First-principles data

- Ti in Fddd: vdW-DF-cx computed bandgap energy 0.0 eV; vs experiment: Ti (hexagonal): band gap 0 eV (a metal, no gap)
- InGa3NP2As in Pmm2, ε_biax = +3% in the (001) plane: optB86b-vdW (remark: doubtful: the gap is so narrow that the bands may be crossed or inverted) computed bandgap energy 0.1 eV
- tantalum ruthenium silicide TaRu5Si4 in P4/mmm, at p = 2 GPa: AM05+SOC computed bandgap energy 0.0 eV
- rubidium hafnium chloride Rb2HfCl6 in P-3m1, at the lattice parameters of Rb2TiCl6: GW (G0W0 from HSE06) computed bandgap energy 7.2 eV
- LiNbPtZn in F-43m: WC computed bandgap energy 0.4 eV
- AgMg2AlTe4 in I-42m, at 1.5 GPa: GGA-PBEsol computed bandgap energy 1.8 eV
- TiGeO4 in C2/m: DD-r²SCANH computed bandgap energy 5.2 eV
- ScCuIn in F-43m: HSE computed bandgap energy 0.0 eV
- molybdenum bromide MoBr3 in C2/m, at the lattice parameters of MoCl3: HSE computed bandgap energy 2.8 eV
- scandium gold oxide ScAuO2 in P63/mmc: optB88-vdW computed bandgap energy 1.9 eV
- BaSr3Hg4In4 in Pm, on the lattice of BaSr3Zn4In4: HSE computed bandgap energy 0.0 eV
- gallium zinc tin nitride Ga2ZnSnN4 in Pm: HSE computed bandgap energy 1.5 eV
- Ba3Bi2 intermetallic in P-3m1: r²SCAN computed bandgap energy 0.5 eV
- SrLuAuSTe2 in Cmcm: PBE0 computed bandgap energy 2.1 eV
- ZrAg2In4 intermetallic in P4/mmm: WC computed bandgap energy 0.0 eV
- Hf2NbMo3 intermetallic in R-3m: LAK computed bandgap energy 0.0 eV
- Rh2MgIn intermetallic in P4/mmm: HSE computed bandgap energy 0.0 eV
- CdSiN2 in I-42d, ε_biax = +2.4% in the (001) plane: DD-RSH-CAM computed bandgap energy 3.3 eV
- SnGeTiO6 in P312, at the lattice parameters of SnGeSiO6: revPBE0 computed bandgap energy 5.5 eV
- Mg2Os2P in P4/mbm: vdW-DF-cx computed bandgap energy 0.0 eV
- Sr2YLuAg2Se6 in Cm: r²SCAN computed bandgap energy 1.1 eV
- Cu7Ga in Fm-3m, on the lattice of Cu7Si: r²SCAN+SOC computed bandgap energy 0.0 eV
- Pb4GeSe2Te3 in R3m, at the lattice parameters of Pb4SnSe2Te3: r²SCAN0 computed bandgap energy 1.7 eV
- AlB2P2As in Imm2, at 2.5 GPa: PBE0 computed bandgap energy 1.6 eV